According to ωB97X-D3(BJ), the ligand redistribution SiHCl3(g) + In(CH3)3(g) → SiHCl2CH3(g) + In(CH3)2Cl(g) has an entropy change of the reaction at 298 K and 1 bar of -1.5 J/(mol K) and a change in zero-point energy on reaction of 5.0 kJ mol⁻¹. According to ωB97X-D3(BJ), the ligand redistribution HfI4(g) + TiCl4(g) → HfClI3(g) + TiCl3I(g) has an entropy change of the reaction at 298 K and 1 bar of 27.2 J/(mol K) and a change in zero-point energy on reaction of -0.1 kJ mol⁻¹. At the ωB97X-D3(BJ) level, the gas-phase silylation ScCp2Cl + SiH4 → Sc(SiH3)CpCl + CpH shows an entropy change of the reaction at 298 K and 1 bar of 47.7 J/(mol K) and a change in zero-point energy on reaction of 1.4 kJ mol⁻¹. According to ωB97X-D3(BJ), the gas-phase ligand exchange MoHCp(CO)3 + AlCl3 → MoCpCl(CO)3 + AlHCl2 has an entropy change of the reaction at 298 K and 1 bar of 5.2 J/(mol K) and a change in zero-point energy on reaction of -2.1 kJ mol⁻¹. According to ωB97X-D3(BJ), the bimolecular oxidative-addition reaction between MoI4(g) and N2H4(g) producing Mo(NH2)2I4(g) has an entropy change of the reaction at 298 K and 1 bar of -165.8 J/(mol K) and a change in zero-point energy on reaction of -0.6 kJ mol⁻¹. At the ωB97X-D3(BJ) level, the gas-phase ligand exchange Pt(acac)2 + SiH(CH3)3 → PtH(acac) + Si(CH3)3(OC(CH3)(CHC(CH3)(O))) (acac: acetylacetonate) shows an entropy change of the reaction at 298 K and 1 bar of 76.3 J/(mol K) and a change in zero-point energy on reaction of -8.3 kJ mol⁻¹. At the ωB97X-D3(BJ) level, the gas-phase ligand exchange SiCl3CH2CH3 + Zn(C2H5)2 → SiCl2(CH2CH3)2 + Zn(C2H5)Cl shows an entropy change of the reaction at 298 K and 1 bar of -17.4 J/(mol K) and a change in zero-point energy on reaction of 3.6 kJ mol⁻¹. At the ωB97X-D3(BJ) level, the gas-phase reaction Hf(CH3O)(MeCp)2(CH3) + SiH3NHSiH3 → Hf(N(SiH3)2)(CH3O)(MeCp)(CH3) + MeCpH (second reactant: a molecular model of an imide bridge; surface modeled: silicon nitride; MeCpH: 1-methylcyclopentadiene) shows an entropy change of the reaction at 298 K and 1 bar of 33.0 J/(mol K).